Calculated properties

compound & method & remark & result \\
\hline
a-Sb56Te44 & r2SCAN+rVV10 & a learned potential made the glass; this method failed its lab check; its conductivities tend to be low & κ_AF(600 K) 0.162 W/mK \\
a-Ge25Sb17Se44Te14 & r2SCAN+rVV10 & a learned potential made the glass; this method failed its lab check; its conductivities tend to be low & κ_AF(100 K) 0.139 W/mK; κ_AF(150 K) 0.146 W/mK; κ_AF(200 K) 0.150 W/mK; κ_AF(250 K) 0.151 W/mK; κ_AF(400 K) 0.153 W/mK; κ_AF(500 K) 0.153 W/mK \\
a-Si58N33O9 (2.595 g/cc) & r2SCAN+rVV10 & a learned potential made the glass; this method failed its lab check; its conductivities tend to be low & κ_AF(100 K) 0.417 W/mK; κ_AF(150 K) 0.616 W/mK; κ_AF(200 K) 0.751 W/mK; κ_AF(250 K) 0.843 W/mK; κ_AF(400 K) 0.984 W/mK; κ_AF(500 K) 1.03 W/mK \\
amorphous 86.4HfO2–13.6Al2O3 (mol%) & r2SCAN+rVV10 & a learned potential made the glass; this method failed its lab check; its conductivities tend to be low & κ_AF(100 K) 0.380 W/mK; κ_AF(150 K) 0.538 W/mK; κ_AF(200 K) 0.664 W/mK; κ_AF(250 K) 0.759 W/mK; κ_AF(400 K) 0.917 W/mK; κ_AF(500 K) 0.967 W/mK \\
a-Si0.78Zr0.22O1.43N0.38 & r2SCAN+rVV10 & a learned potential made the glass; this method failed its lab check; its conductivities tend to be low & κ_AF(600 K) 1.05 W/mK \\
a-Si23Ge11Te66 & r2SCAN+rVV10 & a learned potential made the glass; this method failed its lab check; its conductivities tend to be low & κ_AF(600 K) 0.117 W/mK \\
a-Al0.69Si0.31O0.97N0.457 & r2SCAN+rVV10 & a learned potential made the glass; this method failed its lab check; its conductivities tend to be low & κ_AF(600 K) 1.69 W/mK \\
amorphous 73.7HfO2–21.1ZrO2–5.3Al2O3 (mol%) & r2SCAN+rVV10 & a learned potential made the glass; this method failed its lab check; its conductivities tend to be low & κ_AF(600 K) 1.05 W/mK \\